Simulation summary

At the B3LYP-D4/C-PCM with no outer waters level, aqueous [TiO(H2PO4)(H2O)4]⁺ (distorted octahedral, singlet, ligand bound by 1 phosphoryl O, protonated at phosphoryl O ×2; ligand, in any protonation state: phosphate) shows a largest harmonic wavenumber of 3828 cm⁻¹.